Mg6AsP2Br3 [R32] / AM05 / energy relative to the composition-weighted average of Mg$_{2}$PBr and Mg$_{2}$AsBr in their P-6m2 forms -0.946 meV atom⁻¹